DFT results

crystal  symmetry  case  theory  result
Ca2Pd2Sb  No. 71  -  DFT-PBEsol  ΔHf -0.9 eV per atom
Tl2Cu3SnO6  No. 164  -  r2SCAN+U+rVV10  volume per atom 15 Å³/atom
Ca3MnN3  No. 176  -  DFT-r2SCAN  magnetic moment per atom 0.0 μ_B/atom
SrPd5Pt3TlSi8  No. 1  -  DFT-r2SCAN  volume per atom 18 Å³/atom
Ag8Al7MoF32  No. 2  -  DFT-HSE06  theoretical band gap 2.7 eV
MoIr5Pt3  No. 44  -  DFT-r2SCAN  volume per atom 15 Å³/atom
TiB2O5  Pbcn  (001) surface  DFT-r2SCAN  γ_surf 0.6 J m⁻²
Mn3SnBi  R-3m  -  DFT-r2SCAN  shear modulus G 30 GPa; E 75 GPa
gamma-Ca2SiO4  Pnma  -  DFT-HSE06  theoretical min. direct gap 6.11 eV
MgCuAs  No. 216  -  DFT-r2SCAN  ΔHf -0.4 eV per atom
BiCuI4  No. 91  -  DFT-r2SCAN  shear modulus G 9 GPa; E 23 GPa
AgGe23O47  No. 6  -  DFT-r2SCAN  density ρ 6.19 g/cc; decomposition energy ΔEd (compound minus competing phases) 47 meV per atom; cohesive energy (E_coh) 4.90 eV per atom